Computed values

At the r²SCAN+rVV10 shifted to the HSE06 gap level, Rb2PaI5Br (space group I4mm) shows a threshold energy for direct absorption of 1 per micrometer of 4.22 eV, a theoretical absorption onset relative to the band gap of 0.99 eV, a threshold energy for direct absorption of 10 per micrometer of 5.22 eV, a coefficient of direct absorption for 589 nm light of 0.00 per μm and a theoretical maximum power conversion efficiency of a 0.5 μm thick solar cell from direct absorption of 0.1 %.

At the r²SCAN+U shifted to the HSE06 gap level, monoclinic RaV(PO4)2 (space group C2/m) shows a threshold energy for direct absorption of 1 per micrometer of 3.18 eV, a theoretical absorption onset relative to the band gap of 0.15 eV, a threshold energy for direct absorption of 10 per micrometer of 4.24 eV, a coefficient of direct absorption for 589 nm light of 0.00 per μm and a theoretical maximum power conversion efficiency of a 0.5 μm thick solar cell from direct absorption of 1.0 %.